Computed values

crystal & space group & system & functional & remark & result \\
\hline
Ba2InSbSe5 & Cmc2_1 & point defect F_Se, site 4a: 0 0.28 0.03 & r2SCAN+rVV10 with HSE06 band edges & By its imaginary polar vibration the perfect crystal would distort at 0 K, and these numbers are for the undistorted form & number of unpaired electrons in the +1 charge state 0.00; number of unpaired electrons in the 0 charge state 1; number of unpaired electrons in the -1 charge state 0.00 \\
stannite Cu2ZnGeS4 & I-42m & N on S's site & r2SCAN with HSE06 band edges & - & number of unpaired electrons in the 0 charge state 1; number of unpaired electrons in the -1 charge state 0.00 \\
NaAu(IO3)4 & P1 & point defect F_O, site 1a: 0.85 0.34 0.55 & r2SCAN with HSE06 band edges & - & number of unpaired electrons in the +1 charge state 0.00; number of unpaired electrons in the 0 charge state 1; number of unpaired electrons in the -1 charge state 0.00 \\
Ca(SCN)2 & C2/c & point defect Eu_Ca & r2SCAN with HSE06 band edges & - & number of unpaired electrons in the +1 charge state 6; number of unpaired electrons in the 0 charge state 7 \\
GaAlN2 & P3m1 & point defect C_N, 1b site (1/3, 2/3, 0.87) & r2SCAN with HSE06 band edges & - & number of unpaired electrons in the +1 charge state 2; number of unpaired electrons in the 0 charge state 1; number of unpaired electrons in the -1 charge state 0.00 \\
CaSi(BO3)2 & R-3 & point defect N_O & r2SCAN with HSE06 band edges & - & number of unpaired electrons in the +1 charge state 2; number of unpaired electrons in the 0 charge state 1; number of unpaired electrons in the -1 charge state 0.00 \\
Ti3O3N2 & Cm & point defect Ti_i & r2SCAN with HSE06 band edges & - & number of unpaired electrons in the +4 charge state 0.00; number of unpaired electrons in the +3 charge state 1 \\
Be2SeS & I-42d & point defect v_Be & r2SCAN with HSE06 band edges & further charges may be stable & number of unpaired electrons in the -1 charge state 1; number of unpaired electrons in the -2 charge state 0.00 \\
InSiTe3 & C2/m & point defect v_In & r2SCAN+rVV10 with HSE06 band edges & further charges may be stable & number of unpaired electrons in the +2 charge state 1; number of unpaired electrons in the +1 charge state 0.00; number of unpaired electrons in the -2 charge state 1; number of unpaired electrons in the -3 charge state 0.00 \\
CdMoTeO6 & P-42_1m & point defect v_O, Wyck. 4e, frac. coords [0.18, 0.68, 0.43] & r2SCAN+rVV10 with HSE06 band edges & - & number of unpaired electrons in the +2 charge state 0.00; number of unpaired electrons in the +1 charge state 1; number of unpaired electrons in the 0 charge state 0.00 \\
HfO2 & Pca21 & interstitial C & r2SCAN with HSE06 band edges & - & number of unpaired electrons in the +4 charge state 0.00; number of unpaired electrons in the +2 charge state 0.00; number of unpaired electrons in the +1 charge state 1; number of unpaired electrons in the 0 charge state 0.00; number of unpaired electrons in the -1 charge state 1; number of unpaired electrons in the -2 charge state 0.00 \\
Sr2MgBiSb & Cmc2_1 & point defect v_Sb & r2SCAN+rVV10 with HSE06 band edges & - & number of unpaired electrons in the +2 charge state 1; number of unpaired electrons in the +1 charge state 0.00; number of unpaired electrons in the 0 charge state 1 \\